Q: What does r²SCAN+rVV10 give for the band of the antisymmetric Si-C stretch of CH3 bonded to Si (mixed with the rock of CH3 bonded to Si; one mode per cell) at the reacting site after the step SiMe3(NMe2) → SiMe3* + NMe2* on bare α-quartz SiO2(0001) with a siloxane-bridged termination (1.4 nm² cell) (remark: not checked against measurements; the product may have lower forms)?
A: The infrared intensity I⊥ (per cell, field perpendicular to the surface plane) is 0.5 km/mol.